a-InGaZnO4 (low density, 5.53 g/cc), O atom (bonded to 2 Ga and 1 Zn; 3.79 Å from the defect) at interstitial H (charge +1; as a hydroxyl; nearest metals Zn at 2.4 Å, Ga at 2.6 Å, Ga at 2.6 Å, In at 3.1 Å and Zn at 3.2 Å) by r²SCAN (remark: not checked against measurements; a learned potential made the glass; without the cell's charged background, about 0.2 eV higher per unit of positive charge; with the core hole its sign may differ) -> initial-state O 1s binding-energy shift (relative to its element's mean in the defect-free film) -0.21 eV, initial-state O 1s binding-energy shift (relative to the same atom without the defect) 0.19 eV
methylated a-SiO2 slab modeling SiOCH, bearing 2.8 Si-CH3 groups and 1.4 OH groups per nm², H2 adsorbed on a full inhibitor layer of butyl(dimethylamino)dimethylsilane (bound by SiMe2(nBu)(NMe2) + H* → SiC6H15* + C2H7N; 0.7 per nm²), 1.45 nm² surface unit cell, gas-phase pressure of 10 Pa by transition-state theory on optB88-vdW//r²SCAN+rVV10 (remark: r2SCAN+rVV10 missed its lab check on layers' densities and losses; one patch of a glass that a learned potential made; the slab may have a lower form) -> log10 of the equilibrium fractional coverage by the intact molecule, ignoring reactions (250 °C) -5.7